* O-deficient, Al-doped monoclinic Hf0.5Zr0.5O2 (P21/c), 6.25% of cation sites holding Al and 1.56% of O sites empty for charge neutrality, clamped to the polar phase's (001) plane at -1% biaxial strain, in its own lowest orientation, one quasi-random Hf15Zr15Al2O63 cell: DFT-LDA (remark: not checked against measurements) min(apc, bpc, cpc) 4.928 Å, intermediate-length cell edge in the pseudocubic setting 5.127 Å, largest pseudocubic lattice parameter 5.251 Å
* substrate-free SnO2 film (tetragonal rutile, P42/mnm) with (100) orientation and 6 layers of cations, 2×1 cell, with 2 HCl taken up on each face per 30 Å² cell: one-shot HSE06 on r²SCAN+rVV10 orbitals and geometries (remark: not checked against measurements; sensitive to the arrangement of H) Δ(E_vac − E_VBM) relative to the bare film (bulk VBM, mean of the two faces) -0.02 eV
* NiAl(110) (clean surface), C atom (bonded to 2 O and C, and to Ni of the surface) of intact adsorbed CF3COOH, coverage 1.08 per nm²: PBEsol ΔSCF on r²SCAN+rVV10 geometries (remark: not checked against measurements) EB(C 1s) + Φ(adsorbate-free surface) − EB(C 1s, C bonded to 2 O and C in CF3COOH gas) -4.66 eV
* polar orthorhombic (Pca21) Hf0.5Zr0.5O2 with Ca on 6.25% of the cation sites and compensating vacancies on 3.12% of the O sites, stress-free, one quasi-random Hf15Zr15Ca2O62 cell, single domain, axis 1 the long one and 3 along the polarization as counted from fluorite: r²SCAN+rVV10 (remark: not checked against measurements) elastic constant C11 359 GPa, elastic constant C22 371 GPa, elastic constant C33 375 GPa, elastic constant C23 127 GPa, elastic constant C13 118 GPa, elastic constant C12 147 GPa